Compound	Symmetry	Case	Functional	Calculated widest gap near the Fermi level [eV]	Calculated gap between filled and empty levels [eV]
Sc2In2GaN5	R3m	neutral Ga-on-In antisite (site 2 of 2), 30-atom cell	PBE0	2.813	2.813